Simulation summary

compound & space group & system & method & specific surface energy [J m⁻²] \\
\hline
Mn3Fe & Pmmm & (013) surface & r²SCAN & 1.92 \\